Simulation summary

rev-vdW-DF2//r2SCAN+rVV10 predicts that the reaction O(surface) + 2 HF(g) → 2 F(surface) + H2O(g) on rearranged form of amorphous Al2O3 with F, after replacing 5.4 O per nm² by 2 F each (1.11 nm² cell) (remark: not checked against measurements; a rebuilt layer, which a real surface needn't reach; one patch of a glass that a learned potential made) has a mean reaction energy (from 3.6 per nm² up to this coverage) of -1.57 eV.
HSE06//r2SCAN+rVV10 predicts that the reaction OH(surface) + 1/2 Br2(g) → Br(surface) + 1/2 O2(g) + 1/2 H2(g) on hydroxylated bixbyite Y2O3 (111) surface, bridging OH density 3.1 nm⁻², following replacement of 1.0 OH nm⁻² by Br (in-plane supercell area: 1.94 nm2) (remark: not checked against measurements) has a mean reaction energy (from zero up to this coverage) of 0.86 eV.
RPBE//r2SCAN+rVV10 predicts that the reaction 1/2 Br2(g) → Br(surface) on initially bare Rh(111), after adsorbing 4.0 Br per nm² (0.75 nm² cell) (remark: r2SCAN+rVV10 missed its lab check; r2SCAN+rVV10's magnetism here may be an artefact) has a mean reaction energy (from zero up to this coverage) of -1.55 eV and a mean reaction energy (from 1.3 per nm² up to this coverage) of -1.53 eV.
r2SCAN+rVV10 gives the reaction F(g) → F(surface) on F/c-TaN(100) (cubic phase) with 2.6 F atoms nm⁻² adsorbed on the originally clean surface (in-plane supercell area: 0.77 nm2) (remark: not checked against measurements; the starting surface has a lower form) a mean reaction energy (from zero up to this coverage) of -5.77 eV.
rev-vdW-DF2//r2SCAN+rVV10 predicts that the reaction HBr(g) → Br(surface) + 1/2 H2(g) on initially unpassivated aluminum (100) surface with bromine adsorbed to an areal density of 6.3 atoms/nm² (in-plane supercell area: 1.27 nm2) (remark: r2SCAN+rVV10 missed its lab check; a rebuilt layer, which a real surface needn't reach) has a mean reaction energy (from zero up to this coverage) of -1.46 eV.
HSE06//r2SCAN+rVV10 predicts that the reaction H(surface) + 1/2 Br2(g) → Br(surface) + 1/2 H2(g) on Ge(110), with one H on each top Ge atom, after replacing 4.4 H per nm² by Br (1.36 nm² cell) (remark: r2SCAN+rVV10 missed its lab check on metals) has a mean reaction energy (from zero up to this coverage) of -1.14 eV.
rev-vdW-DF2//r2SCAN+rVV10 gives the reaction I(g) → I(surface) on initially bare ZrN(100), after adsorbing 4.8 I per nm² (0.84 nm² cell) (remark: not checked against measurements) a mean reaction energy (from zero up to this coverage) of -3.29 eV.
r2SCAN+rVV10 gives the reaction 1/2 S2(g) → S(surface) on C54-TiSi2(001), restructured from the clean surface, after adsorbing 11.5 S per nm² (in-plane supercell area: 1.57 nm2) (remark: not checked against measurements; a rebuilt layer, which a real surface needn't reach) a mean reaction energy (from zero up to this coverage) of -2.18 eV and a mean reaction energy (from 7.7 per nm² up to this coverage) of -1.43 eV.
rev-vdW-DF2//r2SCAN+rVV10 predicts that the reaction O(surface) + 2 HF(g) → 2 F(surface) + H2O(g) on initially bare tetragonal SrTiO3(001), TiO2-ended, after replacing 5.0 O per nm² by 2 F each (1.21 nm² cell) (remark: not checked against measurements; a rebuilt layer, which a real surface needn't reach; the slab may be too thin) has a mean reaction energy (from zero up to this coverage) of -2.17 eV and a mean reaction energy (from 2.5 per nm² up to this coverage) of -2.05 eV.
HSE06//r2SCAN+rVV10 predicts that the reaction O(surface) + Cl2(g) → 2 Cl(surface) + 1/2 O2(g) on initially clean monoclinic WO3(001) with 2.8 O per nm² each replaced by 2 Cl (in-plane supercell area: 1.08 nm2) (remark: not checked against measurements) has a mean reaction energy (from zero up to this coverage) of 0.54 eV.
rev-vdW-DF2//r2SCAN+rVV10 gives the reaction 1/2 N2(g) → N(surface) on initially unpassivated tungsten (110) surface with nitrogen adsorbed to an areal density of 3.5 atoms/nm² (in-plane supercell area: 0.85 nm2) (remark: r2SCAN+rVV10 missed its lab check) a mean reaction energy (from zero up to this coverage) of -2.07 eV and a mean reaction energy (from 1.2 per nm² up to this coverage) of -2.13 eV.
r2SCAN+rVV10 predicts that the reaction N(surface) + 3 HBr(g) → 3 Br(surface) + NH3(g) on Br-substituted β-Si3N4(10-10) (2.3 N nm⁻² removed from the bare surface, 3 Br added per N removed) (in-plane supercell area: 1.32 nm2) (remark: not checked against measurements; a rebuilt layer, which a real surface needn't reach) has a mean reaction energy (from zero up to this coverage) of -4.86 eV and a mean reaction energy (from 1.5 per nm² up to this coverage) of -3.57 eV.